CuRu4Zr5(110) [P4/mmm, no. 123], film thickness 9.1 Å
functional: HSE
E_vac − EF: 4.23 eV

Hf2Au3Cu, (110) film, about 7 Å thick, with Pd for the outermost Au
functional: BEEF-vdW
E_vac − EF: 4.34 eV

diyttrium carbide (Y2C), (11-20)-cut slab, roughly 7 Å in thickness, outermost Y sites occupied by Lu
functional: LDA
E_vac − EF: 3.10 eV

LaPdSn(001) [Pnma, no. 62], film thickness 15.8 Å
functional: r²SCAN
E_vac − EF: 3.00 eV

Ag2Au(100) [Immm, no. 71], film thickness 8.5 Å
functional: r²SCAN+SOC
remark: doubtful
E_vac − EF: 4.38 eV

C6Mo2Ti3W(100) [C2/m, no. 12], film thickness 9.2 Å
functional: HSE
E_vac − EF: 3.95 eV

C2Hf3NbSi2(11-20) [P3m1, no. 156], film thickness 4.8 Å
functional: GGA-PBEsol
E_vac − EF: 3.39 eV

Au2CuSn3 [C2/m], (100) surface, 19.5 Å film
functional: mTASK
E_vac − EF: 4.22 eV

Au7Ca3Pd2(100) [C2/m, no. 12], film thickness 13.5 Å
functional: GGA-PBEsol
E_vac − EF: 3.96 eV

AlLa2Pd6(10-10) [P-3m1, no. 164], film thickness 9.9 Å
functional: r²SCAN
E_vac − EF: 3.23 eV

Pt2Se10Ta2Ti [Cm, no. 8], nanosheet, 2L
functional: HSE06+D3(BJ)
E_vac − EF: 5.28 eV

Co2Y3, (0001)-cut slab, roughly 12 Å in thickness, outermost Y sites occupied by La
functional: HSE
E_vac − EF: 2.12 eV

MoTaW2(110) [Fm-3m, no. 225], film thickness 9.0 Å
functional: AM05
E_vac − EF: 4.35 eV

Mg3RhAg2, (101) film, about 9 Å thick (on the ordered crystal's own axes), with Zn for the outermost Ag
functional: HSE
remark: doubtful
E_vac − EF: 3.63 eV

CaZn2AlSi, (100) film, about 12 Å thick ({100} on the underlying tetragonal axes), with Li for the outermost Ca
functional: HSEsol+SOC
E_vac − EF: 4.39 eV

In4IrSc5(110) [P4/mmm, no. 123], film thickness 6.7 Å
functional: GGA-PBEsol
E_vac − EF: 3.90 eV